{"formula": "gallium(III) antimonide", "sg": "F-43m", "case": "under uniaxial strain perpendicular to (110), in-plane lattice parameters fixed", "xc": "GGA-PBEsol", "remark": "not checked against measurements", "theoretical strength in uniaxial strain, taken at the first true-stress peak [GPa]": 10.8, "engineering strain corresponding to the ideal tensile strength [%]": 27}